First-principles data

According to SevenNet-l3i5 (machine-learned potential), a neutral O interstitial in In3Sb [Pm-3m] (32-atom cell, Sb-rich) has a defect formation energy of -2.18 eV.
According to r2SCAN+rVV10, a neutral Sc-on-Si antisite (ScSi) in thortveitite (Sc2Si2O7) (vs. pure elements, 33 atoms/cell) (remark: doubtful: it includes the strain energy of another functional's geometry) has a defect formation energy of 2.93 eV.
According to MACE-MPA-0 (machine-learned potential), a neutral C-on-Si antisite (CSi) (next to 2 C) in Si3C [P-4m2] ((001) biaxial strain ε = +1.2%, 32-atom cell, C-rich limit) has a defect formation energy of 2.47 eV.
According to DFT-PBEsol, a neutral Sb vacancy (4-fold site) in SrCu2Sb2 [P4/nmm] (30-atom cell, from the pure elements) has a defect formation energy of 0.83 eV.
At the DFT-PBE level, a neutral I vacancy defect (VI) in MgScSe2I [I-4m2] (vs. pure elements, 25 atoms/cell) (remark: doubtful: it includes the strain energy of another functional's geometry) shows a defect formation energy of 2.73 eV.
At the DFT (LDA) level, a neutral N self-interstitial (N_i) in beta-Si3N4 [P6_3/m] (in the nitrogen-rich limit, using a cell of 28 atoms) (remark: doubtful: it includes the strain energy of another functional's geometry) shows a defect formation energy of 4.36 eV.
According to PBEsol+D3(BJ), a neutral N vacancy defect (VN) in rock-salt InN (in the indium-rich limit, using a cell of 32 atoms) (remark: doubtful: it includes the strain energy of another functional's geometry) has a defect formation energy of 1.51 eV.
According to DFT (LDA), a neutral Te-on-Ge antisite (site 3 of 4) in SnGe4SeTe4 [Cm] (30-atom cell, from the pure elements) (remark: doubtful: it includes the strain energy of another functional's geometry) has a defect formation energy of 0.99 eV.